First-principles data

Formula  Space group  System  Method  Result
Y2Ta3Si4  Pnma  (010) surface, slab: large  RPBE  adsorption energy of atomic oxygen at the GGA-RPBE level -1.586 eV
Ir6Ba7O19  C2/m, monoclinic  (001) slab  RPBE  adsorption energy of atomic oxygen at the GGA-RPBE level 2.47 eV
Bi2AgTe4  R-3m, rhombohedral  (0001) slab  RPBE  adsorption energy of atomic oxygen at the GGA-RPBE level 2.00 eV
B2 NiMn  -  (110) slab  RPBE  adsorption energy of atomic oxygen at the GGA-RPBE level -0.53 eV
W3Ta4Ti  Pmmm, orthorhombic  (001) slab  RPBE  adsorption energy of atomic oxygen at the GGA-RPBE level -2.793 eV
Ni7Nb6 μ phase  -  (0001) slab  RPBE  adsorption energy of atomic oxygen at the GGA-RPBE level -1.69 eV; RPBE-calculated adsorption energy E_ads for CO -2.00 eV; RPBE adsorption energy of O relative to that of CO 0.32 eV
Al8Fe4Th  I4/mmm, tetragonal  (100) slab  RPBE  adsorption energy of atomic oxygen at the GGA-RPBE level -1.76 eV; adsorption energy of atomic nitrogen at the GGA-RPBE level -1.50 eV; RPBE adsorption energy difference E_ads(N) − E_ads(O) 0.268 eV
Ga2Co3Mn3  Pmmm, orthorhombic  (001) slab  RPBE  adsorption energy of atomic oxygen at the GGA-RPBE level -0.861 eV
Al3Pt12Ta  P4/mmm, tetragonal  (114) slab  RPBE  adsorption energy of atomic oxygen at the GGA-RPBE level -0.48 eV; adsorption energy of atomic carbon at the GGA-RPBE level 2.05 eV; RPBE adsorption energy difference E_ads(C) − E_ads(O) 2.521 eV
hexagonal Mn3Ge  P63/mmc, hexagonal  (10-10) slab  RPBE  adsorption energy of atomic oxygen at the GGA-RPBE level -0.83 eV
ThCeN2  R-3m, rhombohedral  (10-14) slab  RPBE  adsorption energy of atomic oxygen at the GGA-RPBE level -1.553 eV
Hf3AlN  Cmcm  (130) surface  RPBE  adsorption energy of atomic oxygen at the GGA-RPBE level -2.775 eV
Fe3Ga4Si  P-1  (10-1) surface  RPBE  adsorption energy of atomic oxygen at the GGA-RPBE level -0.58 eV; adsorption energy of atomic nitrogen at the GGA-RPBE level 0.03 eV; RPBE adsorption energy difference E_ads(N) − E_ads(O) 0.611 eV
Pd17Ba2  R-3m, rhombohedral  (10-11) slab  RPBE  adsorption energy of atomic oxygen at the GGA-RPBE level 0.94 eV; RPBE-calculated adsorption energy E_ads for CO -1.76 eV; RPBE adsorption energy of O relative to that of CO 2.697 eV
rock-salt TiC  Fm-3m, cubic  (100) slab  RPBE  adsorption energy of atomic oxygen at the GGA-RPBE level 0.21 eV
Sn6TlCo2La3  Cmmm, orthorhombic  (151) slab  RPBE  adsorption energy of atomic oxygen at the GGA-RPBE level -1.08 eV; RPBE-calculated adsorption energy E_ads for CO -1.77 eV; RPBE adsorption energy of O relative to that of CO 0.69 eV
Ti3N2  R-3c, rhombohedral  -  RPBE  adsorption energy of atomic oxygen at the GGA-RPBE level -2.567 eV
NiNb3S6  P6322  (0001) surface  RPBE  adsorption energy of atomic oxygen at the GGA-RPBE level 1.83 eV; RPBE-calculated adsorption energy E_ads for CO -1.58 eV; RPBE adsorption energy of O relative to that of CO 3.41 eV
Pd21Ge8  I41/a, tetragonal  -  RPBE  adsorption energy of atomic oxygen at the GGA-RPBE level 1.18 eV; RPBE-calculated adsorption energy E_ads for CO -1.27 eV
C15 Ni2Ca  Fd-3m, cubic  (111) slab  RPBE  adsorption energy of atomic oxygen at the GGA-RPBE level -1.171 eV
C11b NbSi2  I4/mmm, tetragonal  (110) slab  RPBE  adsorption energy of atomic oxygen at the GGA-RPBE level -0.85 eV; adsorption energy of atomic carbon at the GGA-RPBE level 1.45 eV; RPBE adsorption energy difference E_ads(C) − E_ads(O) 2.30 eV
W2NiB2  Immm  (112) surface  RPBE  adsorption energy of atomic oxygen at the GGA-RPBE level -1.05 eV
Ir3CoSr4O12  P-1, triclinic  (001) slab  RPBE  adsorption energy of atomic oxygen at the GGA-RPBE level 1.613 eV
Zr2RuGa3  P63/mmc  (10-10) surface  RPBE  adsorption energy of atomic oxygen at the GGA-RPBE level -2.608 eV